Calculated properties

crystal; case; functional; remark; result
bare (100) face of TiN; "reaction [C5H4N]* + Mo(cht)(CO)3 → [C5H4N]Mo(cht)(CO)2* + CO (Mo(cht)(CO)3 = tricarbonyl(cycloheptatriene)molybdenum) at a full inhibitor layer of pyridine (bound by pyridine → C5H4N* + ½ H2; 4.5 per nm²), less one molecule per cell,, supercell area of 1.78 nm²"; optB88-vdW//r2SCAN+rVV10; "not checked against measurements; a spectator ligand has slipped on or left its metal"; "E_TS − E(separated reactants) 2.06 eV; reaction energy between isolated reactants and isolated products 1.81 eV"
bare Ru(0001) slab; "reaction Hf(NMe2)4 → Hf(NMe2)3* + NMe2* (Hf(NMe2)4 = tetrakis(dimethylamido)hafnium) at a full inhibitor layer of 1,3-diisopropylimidazol-2-ylidene (bound by IiPr → C9H15N2* + ½ H2; 1.9 per nm²), supercell area of 1.57 nm²"; optB88-vdW//r2SCAN+rVV10; "not checked against measurements; from a constrained structure, not a true saddle"; "E_TS − E(separated reactants) 4.21 eV; activation energy E_a referenced to the adsorbed state 5.15 eV; ΔE_TS, inhibited minus uninhibited surface, each at its best site 6.77 eV"
hydroxylated (-111) surface of monoclinic HfO2 with terminal and bridging OH coverages of 2.3 and 2.3 nm⁻², respectively; reaction O-H* + MoCl5 → O-MoCl4* + HCl (with that O pulled off the surface), supercell area of 1.31 nm²; rev-vdW-DF2//r2SCAN+rVV10; "r2SCAN+rVV10 missed its lab check on barriers; a lower path may exist; other bonds change too"; E_TS − E(separated reactants) -1.48 eV
model ruthenium native oxide, disordered RuO2 on Ru(0001), OH density 3.8 per nm²; reaction O-H* + Zr(NMe2)4 → O-Zr(NMe2)3* + HNMe2 (Zr(NMe2)4 = tetrakis(dimethylamido)zirconium), supercell area of 1.57 nm²; r2SCAN+rVV10; "this method missed its lab check on barriers; one patch of a glass that a learned potential made"; E_TS − E(separated reactants) -3.73 eV